Compound & System & Method & Remark & Mole fraction (at the temperature where the vapor pressure is 1 Torr) \\
\hline
gaseous Ti2(OiPr)6Cl2 in the saturated vapor over solid Ti2(OiPr)6Cl2 & molecular crystal, space group P43212, 4 formula units per primitive cell & PBE0-D4//rev-vdW-DF2 & the same calculation in rev-vdW-DF2 missed its lab check on differences between like compounds; melting and decomposition are ignored; this method overstates metal-organics' vapor pressures, on average over tenfold; a very soft mode may overstate the entropy and pressure & 2.7e-06 \\
gaseous Cu(OAc) in the saturated vapor over solid Cu(OAc) & 1D chain structure, P21/m, 4 f.u. per primitive cell & r²SCAN+rVV10//rev-vdW-DF2 & the same calculation in rev-vdW-DF2 missed its lab check on differences between like compounds; melting and decomposition are ignored; a free molecule has an imaginary mode & 1.4e-11 \\